the gas-phase dissociative electron attachment e⁻ + LaH(NEtMe)2 → La(NEtMe)2⁻ + H was studied in r2SCAN-D4//ωB97X-D3(BJ) (remark: not checked against measurements), where its thermodynamic threshold (T = 0 K) equals 2.39 eV. Within ωB97M-V//ωB97X-D3(BJ), the gas-phase dissociative ionization e⁻ + MoO(NMe2) → MoO + NMe2⁺ (rearranged) + 2 e⁻ (remark: not checked against measurements) is found to have a thermodynamic threshold (T = 0 K) of 9.32 eV. Within B2GP-PLYP-D3(BJ)//ωB97X-D3(BJ), the gas-phase dissociative ionization e⁻ + Y(NMe2)2(OH) → Y(NMe2)2 + OH⁺ + 2 e⁻ (remark: not checked against measurements) is found to have a thermodynamic threshold (T = 0 K) of 18.29 eV. the gas-phase dissociative ionization e⁻ + HfCl(NMe2)3 → HfCl(NMe2)2 + NMe2⁺ (rearranged) + 2 e⁻ was studied in B2GP-PLYP-D3(BJ)//ωB97X-D3(BJ) (remark: not checked against measurements), where its thermodynamic threshold (T = 0 K) equals 10.03 eV. the gas-phase ion-pair formation e⁻ + TaCl2(NMe2) → TaCl2⁻ + NMe2⁺ (rearranged) + e⁻ was studied in ωB97M-V//ωB97X-D3(BJ) (remark: not checked against measurements; a ground state's spin is unsure; spin-contaminated), where its thermodynamic threshold (T = 0 K) equals 8.16 eV. Within ωB97M-V//ωB97X-D3(BJ), the gas-phase ion-pair formation e⁻ + ZrF(NMe2) → ZrF⁻ + NMe2⁺ (rearranged) + e⁻ (remark: not checked against measurements; a ground state's spin is unsure) is found to have a thermodynamic threshold (T = 0 K) of 8.64 eV. the gas-phase dissociative electron attachment e⁻ + BMe2(dmae) → BMe(dmae)⁻ (rearranged) + CH3 (dmae: 2-dimethylaminoethoxo) was studied in r2SCAN-D4//ωB97X-D3(BJ) (remark: not checked against measurements), where its thermodynamic threshold (T = 0 K) equals 4.14 eV. Within PBE0-D3(BJ)//ωB97X-D3(BJ), the gas-phase dissociative electron attachment e⁻ + MgCp(OSiMe3) → MgCp⁻ + OSiMe3 (remark: not checked against measurements) is found to have a thermodynamic threshold (T = 0 K) of 3.85 eV. Within PBE0-D3(BJ)//ωB97X-D3(BJ), the gas-phase dissociative electron attachment e⁻ + CoCp(thf) → CoCp⁻ + THF (thf: tetrahydrofuran) (remark: not checked against measurements; a structure keeps a stray imaginary mode) is found to have a thermodynamic threshold (T = 0 K) of 0.24 eV. Within ωB97M-V//ωB97X-D3(BJ), the gas-phase dissociative electron attachment e⁻ + LaH(OiPr)2 → La(OiPr)2 + H⁻ (remark: not checked against measurements) is found to have a thermodynamic threshold (T = 0 K) of 2.12 eV. the gas-phase dissociative ionization e⁻ + Co(CO)(NO)(NMe3) → Co(CO)(NO) + NMe3⁺ + 2 e⁻ was studied in B2GP-PLYP-D3(BJ)//ωB97X-D3(BJ) (remark: not checked against measurements), where its thermodynamic threshold (T = 0 K) equals 8.53 eV. the gas-phase dissociative ionization e⁻ + ScCl2(NHtBu) → ScCl(NHtBu) + Cl⁺ + 2 e⁻ was studied in ωB97M-V//ωB97X-D3(BJ) (remark: not checked against measurements), where its thermodynamic threshold (T = 0 K) equals 18.32 eV. the gas-phase dissociative ionization e⁻ + TeH(NiPr2) → TeH⁺ + NiPr2 + 2 e⁻ was studied in r2SCAN-D4//ωB97X-D3(BJ) (remark: not checked against measurements), where its thermodynamic threshold (T = 0 K) equals 10.43 eV. Within CCSD(T)//ωB97X-D3(BJ), the gas-phase dissociative ionization e⁻ + AgCl(PMe3) → AgCl + PMe3⁺ + 2 e⁻ (remark: not checked against measurements) is found to have a thermodynamic threshold (T = 0 K) of 9.78 eV. Within CCSD(T)//ωB97X-D3(BJ), the gas-phase dissociative electron attachment e⁻ + NbCl4(NHMe) → NbCl3(NHMe)⁻ + Cl (remark: not checked against measurements; some of this molecule's thresholds have a large triples correction) is found to have a thermodynamic threshold (T = 0 K) of 1.41 eV. Within CCSD(T)//ωB97X-D3(BJ), the gas-phase dissociative ionization e⁻ + BMe2(OtBu) → BMe(OtBu)⁺ + CH3 + 2 e⁻ (remark: not checked against measurements) is found to have a thermodynamic threshold (T = 0 K) of 9.52 eV.